Calculated properties

vacant O site with 2 N occupying 2 adjacent O sites, near the amorphous HfO$_{2}$/amorphous In$_{2}$O$_{3}$ interface, within non-crystalline HfO$_{2}$, 0.0 Å from interface no. 1 by TASK (remark: one site in one model; involves a charge at which two N have bonded as N2 or its anion; the defect moves or rebonds away from this site; includes a wider rearrangement of the stack; an unsure charge correction; its depth differs with its charge; the same calculation in HSE06 missed its lab check) => +6/+5 trap level above the valence band edge of amorphous In$_{2}$O$_{3}$ 1.03 eV, +5/+3 trap level above the valence band edge of amorphous In$_{2}$O$_{3}$ 1.25 eV
bare Al(111), band of the symmetric Al-Mo stretch of Mo bonded to four Al, two Cl and O (mixed with the motion of the slab's own bonds; Mo-Cl stretch of Cl bonded to Mo; one mode per cell) at the reacting site after the step MoO2Cl2 → MoOCl2* + O*, 1.1 nm² cell by r2SCAN+rVV10 (remark: not checked against measurements; the product may have lower forms; less sure, as it couples to atoms that were held) => IR intensity per cell with the field normal to the surface 1.6 km/mol
tetragonal MgZnSe$_{2}$ in P$\bar{4}$m2, #115, O interstitial defect (O$_{\mathrm{i}}$), ordered alloy, under the most favorable growth conditions for the defect, Δμ_O = -3.18 eV relative to the elemental phase by r2SCAN+rVV10 with HSE06 band edges (remark: a lower state may be missing; not checked against measurements) => formation energy (charge +2, Fermi level at VBM) 2.85 eV, formation energy (charge +1, Fermi level at VBM) 2.11 eV, formation energy (charge 0, Fermi level at VBM) 2.37 eV, formation energy (charge -2, Fermi level at VBM) 6.05 eV, defect formation energy at mid-gap 2.37 eV
gas-phase dissociative ionization e⁻ + GaCl2(iPr-amd) → GaCl(iPr-amd)⁺ + Cl + 2 e⁻, iPr-amd: N,N'-diisopropylacetamidinato by B2GP-PLYP-D3(BJ)//ωB97X-D3(BJ) (remark: not checked against measurements) => thermochemical threshold E$_{th}$(0 K) 10.38 eV
reaction IrCp(CO)2* → IrCp(CO)* + CO* on Ir(211) precovered with 5.5 H per nm², 1.82 nm² surface supercell by harmonic transition-state theory on optB88-vdW//rev-vdW-DF2 (remark: the same calculation in rev-vdW-DF2 missed its lab check on clean surfaces' barriers; an adsorbate's ring lies on the surface, and has nearly left its metal; may be too fast, as any rise to the separated fragments isn't counted) => decadic logarithm of the forward rate coefficient in s⁻¹ at 200 °C 12.6, decadic logarithm of the forward rate coefficient in s⁻¹ at 300 °C 12.7, decadic logarithm of the forward rate coefficient in s⁻¹ at 400 °C 12.8
amorphous mixed oxide of indium, gallium and zinc in the atomic proportions 5:1:3, O atom (bonded to 1 Ga and 2 Zn; 3.92 Å from the defect) at interstitial H (charge -1; as a hydroxyl; nearest metals Zn at 2.6 Å, Zn at 2.6 Å, In at 2.6 Å, In at 2.6 Å and Ga at 2.7 Å) by r2SCAN meta-GGA (remark: such values missed their lab check; a learned potential made the glass; metals trap two of the electrons, and in HSE06 such forms are almost never as stable as charge +1; includes a lasting rearrangement of the glass) => ¹⁷O quadrupolar coupling constant C_Q 1.94 MHz, asymmetry parameter η of the electric field gradient tensor 0.56
hydroxylated rutile SnO$_{2}$(110), 4.7 OH_t and 4.7 OH_b per nm², surface O atom (bonded to H and Sn, and to Ga of the adsorbate; donating an H bond to O; 0.1 Å above the adsorbate-free surface's top heavy atom) beside the adsorbed product of the step O-H* + GaEt3 → O-GaEt2* + C2H6, coverage = 0.78/nm2 by PBEsol ΔSCF on r2SCAN+rVV10 geometries (remark: its lab check passed, but had no case like this; the product may have lower forms) => O 1s binding energy (referenced to the vacuum level of the adsorbate-free surface, calibrated to one measured line) 537.06 eV, O 1s core-level shift with respect to the substrate line 1.12 eV
Mn/Au(111) (single adatom) by r2SCAN+rVV10 (remark: this method missed its lab check on barriers) => adatom migration barrier for hopping in the most favourable direction 0.068 eV, exchange diffusion barrier with a surface atom 0.617 eV
orthorhombic TiSi in Pnma, #62, I interstitial defect (I$_{\mathrm{i}}$), I on the Si site with the host atom pushed off it, p(HI) = p(H$_{2}$) = 1 bar, assuming no compound formation by r2SCAN meta-GGA (remark: not checked against measurements; the lowest interstitial has a host atom off its site, which may take a high barrier to reach; in the undisturbed crystal it would dissolve less, bind to vacancies much more strongly and perhaps move faster; the small cell strains the interstitial, raising its energy) => log₁₀ c$_{eq}$ (dissolved I atoms per host atom, T = 100 °C) -119.0, log₁₀ c$_{eq}$ (dissolved I atoms per host atom, T = 400 °C) -68.3, log₁₀ c$_{eq}$ (dissolved I atoms per host atom, T = 800 °C) -44.7
SiI$_{3}$OCH(CH$_{2}$N(CH$_{3}$)$_{2}$)(CH$_{3}$) adsorbed on Ni/Si-terminated NiSi(010) (axes b < a < c) by r2SCAN+rVV10//rev-vdW-DF2 (remark: the same calculation in rev-vdW-DF2 missed its lab check; the surface itself rearranges) => ΔE$_{ads}$ (negative for stable adsorption) -2.05 eV, formation energy (against CH4(g), NH3(g), H2O(g), SiH4(g), HI(g) and H2(g)) 0.02 eV
a-In-Zn-O (cation ratio In:Zn = 2:1), O atom (bonded to 4 In; 2.59 Å from the defect) at interstitial H (charge -1; as H on metal; nearest metals In at 1.8 Å, In at 1.8 Å, In at 3.2 Å, In at 3.5 Å and In at 3.6 Å) by r2SCAN meta-GGA (remark: such values missed their lab check; a learned potential made the glass; usually not the lowest form at this charge; includes a lasting rearrangement of the glass) => ¹⁷O quadrupolar coupling constant C_Q -1.36 MHz, asymmetry parameter η of the electric field gradient tensor 0.24
gaseous Rh(OAc)2, name: bis(acetato)rhodium by G0W0@ωB97X-D3(BJ)//ωB97X-D3(BJ) (remark: not checked against measurements) => negative of the energy of occupied level 1 relative to vacuum, counted from the highest, degenerate levels grouped 9.1 eV, negative of the energy of occupied level 2 relative to vacuum, counted from the highest, degenerate levels grouped 9.5 eV, negative of the energy of occupied level 3 relative to vacuum, counted from the highest, degenerate levels grouped 9.9 eV, negative of the energy of occupied level 4 relative to vacuum, counted from the highest, degenerate levels grouped 10.3 eV, negative of the energy of occupied level 5 relative to vacuum, counted from the highest, degenerate levels grouped 10.9 eV, negative of the energy of occupied level 6 relative to vacuum, counted from the highest, degenerate levels grouped 11.5 eV